## wurtzite GaN, As–Be complex (As_N–Be_Ga), charge 0, spin 1/2, about Cs symmetry, nucleus: Ga with 4 N at 1.97 to 1.98 Å, 3.14 Å from the atom with the most spin
HSE06 results
remark: the isotropic part lacks core polarization
A_iso(⁶⁹Ga): -14.7 MHz
⁶⁹Ga anisotropic hyperfine parameter b (A∥ = a + 2b): 0.92 MHz